Computed values

Task: estimate the r²SCAN result for a sheet of ReMoSe4 (εxx = +1%, other strain components zero, x ∥ shortest lattice vector).
Answer: theoretical band gap 0.00 eV

Task: estimate the GFN1-xTB (tight binding) result for MoW2ZrSe3S5 (space group Pm) (remark: doubtful: it relaxed to a cell whose proportions differ from the given one's by over 8%).
Answer: theoretical band gap 0.00 eV

In the lab, unstrained RuTi (B2, Pm-3m) shows a band gap of 0 eV (a metal, no gap).
Task: estimate the HSE06 result for CsCl-type RuTi (ε_[111] = -1.5%, uniaxial).
Answer: theoretical band gap 0.00 eV

Q: What does PBEsol give for Ga2Si2S5O (space group Cm)?
A: The theoretical band gap is 1.08 eV.

In the lab, unstrained Ni2Si (Pnma) shows a band gap of 0 eV (metallic, no gap).
Task: estimate the HSE06 result for δ-dinickel silicide ([010] axis strained by +2%, remaining dimensions unchanged).
Answer: theoretical band gap 0.00 eV

Task: estimate the HSE06@PBE result for GeSiO4 (space group P-42_1m) (+0.8% (001) biaxial strain).
Answer: theoretical band gap 4.99 eV

Task: estimate the HSE06 result for SnCuLa3Se7 (space group P6_3) (+2% (0001) biaxial strain).
Answer: theoretical band gap 2.34 eV

Q: What does HSE06 give for In2C3P6 (space group Cmmm)?
A: The theoretical band gap is 0.00 eV.

Task: estimate the r²SCAN result for La2Mo4O15 (space group P21/c).
Answer: theoretical band gap 3.67 eV

Q: What does r2SCANh give for Bi4ScY3O12 (space group Pm)?
A: The theoretical band gap is 3.38 eV.

When Ba0.5Sr0.5TiO3 (alloy, Pm-3m) is measured, the optical gap is 3.05 eV (film, spin-coated at 5500 rpm on Si, annealed at 850 C, Tauc plot from reflectance).
Task: estimate the PBEsol result for BaSrTi2O6 (space group P4mm).
Answer: theoretical band gap 1.82 eV

Q: What does BEEF-vdW give for V10MnCuSi4 (space group I-42m) (at 5 GPa)?
A: The theoretical band gap is 0.00 eV.

Task: estimate the mBJ result for Ba2MgSO6 (space group Fm-3m).
Answer: theoretical band gap 3.22 eV

Q: What does HSE06 give for Sn4PbSe5 (space group C2/m) (+2.4% (001) biaxial strain)?
A: The theoretical band gap is 0.00 eV.

Task: estimate the WC result for Bi2CuLiO2S2 (space group P-4m2).
Answer: theoretical band gap 0.74 eV

Task: estimate the HSE06 result for InGa3N2As2 (space group R3m).
Answer: theoretical band gap 0.00 eV